Calculated properties

Within r²SCAN, ScCoAl (space group Amm2, orthorhombic) (remark: the magnetic order is undecided) is found to have a net magnetization of 0.0 μB per atom. SrB4S7 (space group Pmn21, orthorhombic) was studied in HSE, where its net magnetization equals 0.0 μB per atom. Within HSE, HfPS (space group C2/m, monoclinic) is found to have a computed VBM–CBM gap of 0.0 eV. Tl3PmS3 (space group P21/m, monoclinic) was studied in r2SCAN+rVV10, where its ΔE_f equals -1.1 eV atom⁻¹. Within r2SCAN+rVV10, the (001) surface of barium chloride iodide (BaICl) (space group Pnma, orthorhombic) is found to have a surface formation energy of 0.2 J m-2. Within r²SCAN, TiTaMo (space group I4mm, tetragonal) is found to have a net magnetization of 0.0 μB per atom. B3 aluminium antimonide was studied in r2SCAN+rVV10, where its calculated density equals 4.23 g/cm^3, its ΔE vs. competing phases equals -238 meV/atom and its cohesive energy E_c equals 3.51 eV atom⁻¹. When it is measured, the density is 4.26 g/cm³ (cubic, 298 K) and the cohesive energy is 165 kcal/mol (zincblende). CdIn4Sb4Se (space group R3m, rhombohedral) was studied in r2SCAN+rVV10, where its elastic shear modulus equals 21 GPa and its E-modulus equals 54 GPa.